Computed values

crystal & system & functional & remark & result \\
\hline
a-Ga$_{2}$O$_{3}$ & O atom (bonded to 3 Ga; 2.68 Å from the defect) at an O vacancy (charge +2; the missing O was bonded to 3 Ga; nearest metals Ga at 2.1 Å, Ga at 2.2 Å, Ga at 3.0 Å, Ga at 3.1 Å and Ga at 3.3 Å) & r2SCAN & such values missed their lab check; a learned potential made the glass & quadrupole coupling C_Q of ¹⁷O 6.50 MHz; field-gradient asymmetry η 0.47 \\
amorphous In-Ga oxide (In:Ga = 1:1) & O atom (bonded to 4 Ga at 1.89 to 2.17 Å), defect-free, quenched sample 5 & LAK on r²SCAN geometries & such values missed their lab check; a learned potential made the glass & quadrupole coupling C_Q of ¹⁷O 2.87 MHz \\
amorphous In-Ga-Zn oxide (In:Ga:Zn = 1:1:2) & O atom (bonded to 4 Zn; 3.64 Å from the defect) at an O vacancy holding one H (charge -1; as H on metal; the missing O was bonded to 1 In, 1 Ga and 2 Zn; nearest metals In at 1.6 Å, Ga at 1.6 Å, Zn at 2.5 Å, Ga at 2.9 Å and Zn at 2.9 Å) & LAK on r²SCAN geometries & such values missed their lab check; a learned potential made the glass; metals trap two of the electrons, and in HSE06 such forms are almost never as stable as charge +1 & quadrupole coupling C_Q of ¹⁷O 2.96 MHz \\
amorphous In-Ga-Zn oxide (In:Ga:Zn = 2:1:3) & O atom (bonded to 2 Ga and 1 Zn; 3.91 Å from the defect) at interstitial H (charge -1; as H on metal; nearest metals Zn at 1.6 Å, Zn at 1.7 Å, Zn at 2.8 Å, Zn at 2.8 Å and Ga at 3.0 Å) & LAK on r²SCAN geometries & such values missed their lab check; a learned potential made the glass; usually not the lowest form at this charge; the sign means little, as η is near 1 & quadrupole coupling C_Q of ¹⁷O -4.27 MHz \\
a-GaZnO (Ga:Zn = 5:1) & O atom (bonded to 3 Ga; 3.81 Å from the defect) at an O vacancy (charge 0; the missing O was bonded to 3 Ga; nearest metals Ga at 1.5 Å, Ga at 1.7 Å, Ga at 2.9 Å, Ga at 3.0 Å and Zn at 3.5 Å) & r2SCAN & such values missed their lab check; a learned potential made the glass & quadrupole coupling C_Q of ¹⁷O 5.23 MHz; field-gradient asymmetry η 0.32 \\
a-InGaO (In:Ga = 3:1) & O atom (bonded to 2 In and 1 Ga; to 1 In and 2 Ga without the defect; 2.52 Å from the defect) at interstitial H (charge -1; as H on metal; nearest metals Ga at 1.6 Å, In at 2.3 Å, In at 3.0 Å, Ga at 3.4 Å and In at 3.5 Å) & HSE06 on r²SCAN geometries & such values missed their lab check; a learned potential made the glass; usually not the lowest form at this charge; includes a lasting rearrangement of the glass & quadrupole coupling C_Q of ¹⁷O 5.09 MHz \\
amorphous In-Zn oxide (In:Zn = 1:2) & O atom (bonded to 2 In and 1 Zn at 1.93 to 2.12 Å), defect-free, quenched sample 7 & r²SCAN with semicore states & such values missed their lab check; a learned potential made the glass; the sign means little, as η is near 1 & quadrupole coupling C_Q of ¹⁷O 5.17 MHz \\
amorphous phase of In-Ga-Zn-O with 1:4:1 cation stoichiometry & O atom (bonded to 2 Ga and 1 Zn; 3.29 Å from the defect) at interstitial H (charge -1; as H on metal; nearest metals Zn at 1.6 Å, Ga at 1.8 Å, Ga at 2.4 Å, Ga at 2.8 Å and Ga at 2.9 Å) & LAK on r²SCAN geometries & such values missed their lab check; a learned potential made the glass; usually not the lowest form at this charge; includes a lasting rearrangement of the glass & quadrupole coupling C_Q of ¹⁷O 1.98 MHz \\